Relaxed structures from a DFT study of one Hf atom on free-standing monolayer h-BN with a four-atom hole (one N and its three neighbours) whose 6 rim atoms are replaced by O

They can include metastable forms and reference structures, such as a clean host or a free molecule. Learned potentials proposed many of the starting structures, and made any amorphous part.

A slab (B33HfN29O6), relaxed in r2SCAN+rVV10:
69
Lattice="14.9964 0 0 -7.4982 12.9873 0 0 0 14" pbc="T T F"
B 3.713 0.662 6.132
B 6.239 0.712 6.137
N 3.692 2.121 6.135
O 1.218 2.248 6.137
N 6.236 2.155 6.149
B 2.454 2.878 6.133
B 4.968 2.858 6.141
N 2.496 4.323 6.122
N 4.993 4.311 6.137
N 0.002 4.351 6.139
B 3.751 5.041 6.125
B 6.251 5.044 6.144
B 1.255 5.06 6.12
N -3.752 6.498 6.138
N -1.247 6.502 6.114
N 1.254 6.495 6.105
N 3.754 6.486 6.118
N 6.257 6.5 6.138
B -2.5 7.214 6.12
B 0.002 7.215 6.101
B 2.503 7.208 6.109
B 5.003 7.211 6.127
B 7.503 7.248 6.143
B 9.996 7.219 6.138
N 2.496 8.646 6.107
N -4.996 8.664 6.127
N -2.493 8.651 6.106
N 0.001 8.652 6.092
N 4.998 8.656 6.126
N 7.503 8.721 6.137
B -3.737 9.367 6.116
B -1.247 9.373 6.1
B 1.246 9.37 6.102
B 3.739 9.363 6.123
B 6.228 9.415 6.136
B 8.777 9.433 6.133
O -6.147 10.815 6.131
N -3.724 10.803 6.116
N -1.245 10.813 6.106
N 1.239 10.808 6.116
N 3.727 10.802 6.143
O 6.155 10.8 6.142
B -4.966 11.52 6.127
B -2.487 11.532 6.115
B -0.004 11.537 6.121
O -4.946 12.895 6.13
N -2.508 12.974 6.126
N -0.01 12.979 6.138
B 8.743 0.706 6.182
N 11.316 2.119 6.162
O -1.176 2.225 6.176
N 8.764 2.153 6.186
B 0.036 2.925 6.152
B 7.502 2.875 6.166
B 10.031 2.862 6.188
N 7.502 4.322 6.159
N 10.011 4.313 6.186
N -2.49 4.357 6.22
B 8.754 5.045 6.166
B -1.254 5.069 6.158
B 11.254 5.055 6.181
N 8.745 6.501 6.151
B 2.476 11.531 6.161
B 4.978 11.485 6.156
O 4.979 12.886 6.179
N 2.474 12.957 6.221
B 11.228 0.672 6.367
B 12.527 2.919 6.365
Hf 12.984 1.154 7.908

A slab (B33HfN29O6, net moment 2 μB), relaxed in r2SCAN+rVV10:
69
Lattice="14.9964 0 0 -7.4982 12.9873 0 0 0 14" pbc="T T F"
O -1.259 2.336 6.59
O 1.224 2.334 6.59
N 3.677 2.147 6.93
N 11.285 2.148 6.93
B 2.432 2.918 6.873
B 12.53 2.919 6.873
B 3.694 0.709 7.018
B 6.223 0.74 7.046
B 8.739 0.74 7.045
B 11.268 0.709 7.016
N 6.218 2.179 7.011
N 8.744 2.179 7.011
B 4.949 2.886 6.995
B 7.481 2.903 7.02
B 10.013 2.887 6.995
N 4.973 4.337 7.043
N 7.481 4.348 7.039
N 9.99 4.337 7.043
N 4.963 0.013 7.068
N 7.481 0.02 7.075
N 10 0.013 7.066
N -2.51 4.345 7.127
N 2.476 4.344 7.126
B 3.72 5.061 7.131
B 6.227 5.07 7.069
B 8.735 5.07 7.07
B 11.242 5.062 7.132
N 6.237 6.528 7.128
N 8.725 6.528 7.128
B 7.481 7.273 7.145
B -2.5 11.56 7.142
B -0.017 11.565 7.147
B 2.466 11.56 7.14
O -5.004 12.925 7.09
O 4.971 12.925 7.087
N 3.735 6.511 7.205
N 11.228 6.511 7.205
B 4.981 7.236 7.179
B 9.982 7.236 7.179
N -5.015 8.69 7.198
N -2.51 8.669 7.242
N 2.476 8.669 7.241
N 4.981 8.69 7.197
N 7.481 8.755 7.181
B -3.75 9.385 7.207
B -1.262 9.393 7.24
B 1.228 9.393 7.239
B 3.716 9.384 7.205
B 6.207 9.45 7.192
B 8.756 9.451 7.192
N -3.739 10.829 7.168
N -1.261 10.841 7.182
N 1.227 10.841 7.181
N 3.705 10.829 7.166
O -6.167 10.853 7.193
O 6.133 10.852 7.191
B -4.973 11.532 7.154
B 4.938 11.531 7.152
Hf -0.022 0.629 7.292
B -0.017 2.856 7.334
B -1.249 5.054 7.29
B 1.216 5.054 7.289
N -1.265 6.506 7.302
N 1.231 6.506 7.301
B -2.51 7.221 7.253
B -0.017 7.225 7.31
B 2.476 7.221 7.252
N -0.017 8.675 7.279
N -0.017 4.341 7.41

A slab (B33HfN29O6, net moment 2 μB), relaxed in r2SCAN+rVV10:
69
Lattice="14.9964 0 0 -7.4982 12.9873 0 0 0 14" pbc="T T F"
O 1.261 2.32 6.575
O -1.237 2.29 6.659
B 2.459 2.904 6.906
B 12.549 2.878 6.921
N 3.696 2.125 6.977
N 11.298 2.116 6.991
B 4.969 2.864 7.049
B 10.028 2.856 7.05
B 3.713 0.69 7.054
B 6.235 0.714 7.088
B 8.748 0.712 7.101
B 11.276 0.675 7.097
N 6.233 2.153 7.065
N 8.756 2.152 7.069
B 7.497 2.876 7.076
N 4.989 4.313 7.099
N 7.495 4.322 7.095
N 10.003 4.308 7.089
B 6.243 5.045 7.125
B 8.75 5.042 7.118
O -5.001 12.901 7.121
N -2.527 12.974 7.097
N -0.009 12.98 7.118
N 2.504 12.972 7.132
N 2.493 4.323 7.165
N 12.501 4.312 7.156
B 3.737 5.039 7.18
B 11.257 5.029 7.164
N 6.25 6.502 7.181
N 8.739 6.5 7.171
N 11.241 6.481 7.228
B 4.994 7.212 7.229
B 7.494 7.247 7.192
B 9.995 7.206 7.209
N 4.992 8.663 7.248
N 7.493 8.728 7.224
N 9.994 8.661 7.222
B -3.739 9.354 7.222
B 6.216 9.429 7.242
B 8.766 9.418 7.225
O -6.153 10.821 7.22
N -3.728 10.801 7.182
N -1.251 10.813 7.202
N 1.235 10.812 7.22
N 3.715 10.801 7.226
O 6.143 10.825 7.248
B -4.961 11.494 7.175
B -2.489 11.532 7.162
B -0.006 11.537 7.181
B 2.476 11.532 7.197
B 4.949 11.512 7.226
O 4.961 12.897 7.194
B -1.238 5.026 7.305
B 1.228 5.029 7.315
N -1.253 6.478 7.313
N 1.243 6.48 7.326
N 3.748 6.486 7.251
B -2.498 7.192 7.268
B -0.006 7.198 7.327
B 2.488 7.195 7.288
N -2.499 8.64 7.254
N -0.007 8.647 7.298
N 2.486 8.642 7.278
B -1.251 9.365 7.256
B 1.238 9.366 7.271
B 3.727 9.359 7.254
Hf 0.228 0.624 7.372
B -0.021 2.833 7.365
N -0.004 4.316 7.425

A slab (B33HfN29O6), relaxed in r2SCAN+rVV10:
69
Lattice="14.9964 0 0 -7.4982 12.9873 0 0 0 14" pbc="T T F"
Hf -0.001 0.002 7.007
N 7.497 0.003 6.987
B 3.711 0.676 7.001
B 6.239 0.72 6.992
B 8.754 0.72 6.99
B 11.283 0.676 6.995
N 3.678 2.124 6.998
N 11.316 2.124 6.991
O -1.184 2.236 6.988
O 1.182 2.236 6.992
N 6.231 2.162 6.994
N 8.763 2.162 6.991
B 2.441 2.877 6.995
B 4.961 2.865 6.998
B 7.497 2.883 6.995
B 10.033 2.865 6.992
B 12.553 2.877 6.988
B -0.001 2.955 6.988
N -2.487 4.32 6.985
N 2.485 4.32 6.994
N 4.987 4.316 7.002
N 7.497 4.329 7.001
N 10.007 4.316 6.995
N -0.001 4.366 6.984
B 3.743 5.045 7
B 11.251 5.044 6.991
B -1.257 5.069 6.982
B 1.254 5.069 6.988
B 6.245 5.052 7.006
B 8.749 5.052 7.002
N -1.253 6.501 6.979
N 1.251 6.501 6.987
N 3.75 6.492 7.004
N 6.253 6.509 7.014
N 8.741 6.51 7.011
N 11.244 6.492 6.994
B -2.503 7.214 6.987
B -0.001 7.219 6.982
B 2.501 7.214 6.997
B 5 7.222 7.012
B 9.994 7.222 7.005
B 7.497 7.257 7.016
N -5.001 8.674 7.01
N -2.495 8.652 6.989
N -0.001 8.658 6.982
N 2.493 8.652 6.999
N 4.999 8.674 7.016
N 7.497 8.739 7.021
B -3.737 9.365 7.001
B -1.248 9.378 6.984
B 1.245 9.378 6.99
B 3.734 9.365 7.008
B 6.226 9.434 7.019
B 8.768 9.434 7.018
O -6.154 10.844 7.02
N -3.718 10.804 7.004
N -1.243 10.821 6.986
N 1.24 10.821 6.989
N 3.715 10.804 7.007
O 6.152 10.844 7.017
B -4.94 11.51 7.011
B -2.482 11.54 6.995
B -0.001 11.547 6.986
B 2.479 11.54 6.996
B 4.937 11.509 7.009
O -4.971 12.894 7.009
O 4.968 12.894 7.002
N -2.515 12.98 6.996
N 2.512 12.98 6.993
